Computed values

tetragonal RuMoN in P4/nmm, no. 129, at the lattice parameters of TaMoN by DFT-PBEsol => mean NN distance 2.018 angstrom, average of the 5 shortest interatomic distances from the Ru site 2.177 angstrom